InGd2 (space group P6_3/mmc) by DFT (PBEsol) → largest local spin magnetic moment μ_spin 7.021 Bohr magnetons
InCr2LiF8 (space group I422), (001) plane strained biaxially by +2.4% by LDA+U → largest local spin magnetic moment μ_spin 3.779 Bohr magnetons
PbEuTe2 (space group R-3m), uniaxially strained by +1.6% along [0001], zero transverse strain by DFT (PBE) → largest local spin magnetic moment μ_spin 6.642 Bohr magnetons, E_strain 1.239 meV/atom, uniaxial normal stress (compression negative) 0.859 GPa
FeAgO2 (space group Cmcm) by DFT (PBE) → largest local spin magnetic moment μ_spin 3.560 Bohr magnetons
VLa3SrO8 (space group Cmcm) by r2SCAN meta-GGA → largest local spin magnetic moment μ_spin 0.000 Bohr magnetons
NaCoO2 (space group Pmmn) by mBJ → largest local spin magnetic moment μ_spin 1.687 Bohr magnetons
Ba2BiIrO6 (space group Fm-3m) by DFT (PBEsol) (remark: doubtful) → largest local spin magnetic moment μ_spin 1.127 Bohr magnetons
Cr3V4LiO12 (space group P1) by PBE+U → largest local spin magnetic moment μ_spin 3.040 Bohr magnetons
Cr2OSI2 (space group Pmm2) by rev-vdW-DF2 → largest local spin magnetic moment μ_spin 2.960 Bohr magnetons
GaCrBa2O5 (space group Imma) by r2SCAN meta-GGA → largest local spin magnetic moment μ_spin 2.860 Bohr magnetons
AlNiK2F7 (space group Imma) by PBE+U → largest local spin magnetic moment μ_spin 1.850 Bohr magnetons
MnIr (space group P4/mmm), uniaxially strained by +3% along [110], zero transverse strain by LAK (remark: doubtful) → largest local spin magnetic moment μ_spin 3.345 Bohr magnetons
Cr5Te8 (space group P-3m1) by HSE06 hybrid DFT → largest local spin magnetic moment μ_spin 3.555 Bohr magnetons
KNaFeF4 (space group Amm2), on the lattice of KNaMnF4 by HSE06 hybrid DFT → largest local spin magnetic moment μ_spin 3.421 Bohr magnetons
calcite-type FeBO3 by r2SCAN meta-GGA (remark: not the ground state) → largest local spin magnetic moment μ_spin 4.211 Bohr magnetons [experimental value: ordered moment 4.7 μB (for Fe, 77 K)]
TaVBi3O9 (space group P2_1) by PBE+U → largest local spin magnetic moment μ_spin 1.020 Bohr magnetons